1. Ir thermal ALD (Ir(EtCp)(CHD)/purge/O<sub>2</sub>/purge) on Ir(111), doses: 10 Pa for 2 s then 100 Pa for 10 s, with 5 s purges, chd: 1,3-cyclohexadiene: a mean-field microkinetic model on rev-vdW-DF2 (worse than guessing on published processes) (remark: this model missed its lab check; the model has no sink for the precursor's carbon, so any that stays limits growth; no growth of Ir, with solid IrO2 favoured; that may be false, as this functional puts deposition too far uphill) net GPC (Ir, 200 °C) 0.00 atoms/nm²